[r2SCAN+U] Sr2MnFeO6 (Fm-3m): largest atomic magnetic moment = 3.59 μ_B, saturation magnetization = 0.76 T, magnitude of the spin polarisation of the Fermi-level density of states = 22 %, energetic preference for ferromagnetism over the lowest-lying alternative ordering = 38 meV per magnetic atom
[DFT (r2SCAN)] quadruple perovskite YCu3Fe4O12 (Im-3): largest atomic magnetic moment = 3.35 μ_B, saturation magnetization = 0.84 T, magnitude of the spin polarisation of the Fermi-level density of states = 83 %
[DFT (r2SCAN)] CaMn2Ni3 (P6/mmm): largest atomic magnetic moment = 3.61 μ_B, saturation magnetization = 1.15 T, magnitude of the spin polarisation of the Fermi-level density of states = 2 %, energetic preference for ferromagnetism over the lowest-lying alternative ordering = 31 meV per magnetic atom
[DFT (r2SCAN)] TaFe2Co (F-43m): largest atomic magnetic moment = 3.08 μ_B, saturation magnetization = 1.33 T, magnitude of the spin polarisation of the Fermi-level density of states = 53 %, energetic preference for ferromagnetism over the lowest-lying alternative ordering = 139 meV per magnetic atom